formula & symmetry & system & theory & remark & isotropic hyperfine coupling constant of ¹⁷⁷Hf [MHz] & axial part (A∥ − A$_{iso}$)/2 of the ¹⁷⁷Hf hyperfine tensor [MHz] \\
\hline
o-HfO$_{2}$ & Pca2$_{1}$, orthorhombic & H$_{\mathrm{i}}$ defect, charge 0, spin 1/2, about C1 symmetry, nucleus: Hf with 7 O at 2.03 to 2.27 Å, 4.66 Å from the atom with the most spin & PBEsol on HSE06 geometries & hardly checked against measurements for such a metal; this charge is never the stable one; the electron may be partly the host's own; the orbital term is left out, and may be large; the isotropic part lacks core polarization & 21.0 & 0.71 \\